Calculations on TaRu3Co2Al4 in No. 38 with HSE06 yield a net spin moment of 0.08 μB per atom. With LDA, we obtain for the (10-10) surface of Sc3O in R-3c (6.4 Å film) a vacuum work function of 3.10 eV. With PBEsol, we obtain for a neutral Ag vacancy (4-fold site) in Sr2Ag3GaAl4 in P-4m2 (30-atom cell) a near-Fermi-level density of states (DOS, window half-width ≈ 0.4 eV) of 0.471 states/eV per atom. Calculations on the (100) surface of Pb5SSe2Te2 in I4mm (9.3 Å film) with PBEsol yield a surface energy of 0.25 J/m². With r2SCAN, we obtain for the (110) surface of WRu2Al in Fm-3m (6.4 Å film) a near-Fermi-level density of states (DOS, window half-width ≈ 0.2 eV) of 0.503 states/eV per atom. Calculations on the neutral O self-interstitial (O_i) in BaRhBiO6 in No. 149 (relative to the pure elements, supercell of 27 atoms) with r2SCAN yield a formation energy of 0.68 eV. With r2SCAN, we obtain for a (100)-oriented surface of Pd8SnAs2 in No. 2 (thickness t = 13.4 Å) a vacuum work function of 4.79 eV. With r2SCAN, we obtain for a (11-20)-oriented surface of Ti3CoS6 in No. 148 (thickness t = 11.5 Å) a mean nearest-neighbour distance of 2.307 Å, a separation of the film's two opposite outermost atomic planes of 11.30 Å and a minimum distance between any two atoms of 2.218 Å. Calculations on Zn on the Mn site (Zn_Mn) in CaMnF5 in No. 15 (1 in every 4 substituted) with vdW-DF2 (remark: not the ground state) yield a net spin magnetization integrated over the cell of 11 μB and a largest single-site spin moment (m_max) of 3.315 μB. With r2SCAN+rVV10, we obtain for the (110) surface of LaTa2Fe3 in P4/mmm (6.4 Å film) a vacuum work function of 3.69 eV. With HSE06, we obtain for Al on the Mg site (Al_Mg) in MgZrCo4 in No. 216 (1 in every 4 substituted) (remark: doubtful: it includes the strain energy of another functional's geometry) a substitutional energy of -1.00 eV. Calculations on Bi substituting for Sn in La3Y2Sn3 in P63/mcm (1 in 12) with LDA yield a near-Fermi-level density of states (DOS, window half-width ≈ 0.4 eV) of 0.963 states/eV per atom. With r2SCAN, we obtain for Zr3Pd4P4 in No. 71 a near-Fermi-level density of states (DOS, window half-width ≈ 0.4 eV) of 0.361 states/eV per atom. With r2SCAN, we obtain for a neutral missing Co atom (V_Co) in MnCoPtZn in No. 216 (relative to the pure elements, supercell of 32 atoms) a formation energy of 0.36 eV. Calculations on ZrAgAl in No. 189 with optPBE-vdW yield a calculated band-gap energy of 0.00 eV. With vdW-DF-cx, we obtain for a (110)-oriented film of NiFe (approximately 10 Å thick, {110} in cubic notation, with cobalt replacing the outermost iron) a net spin moment of 1.54 μB per atom.